Computed values

## (11-20) Al$_{3}$PAs$_{2}$ surface [P3m1], 8.0 Å film
PBE+D3 results
ionisation energy: 5.47 eV

## 3R-NbS2 [R3m], sheet, 3 layers
SCAN results
electronic density of states near the Fermi level (within about 0.2 eV): 0.835 states/eV per atom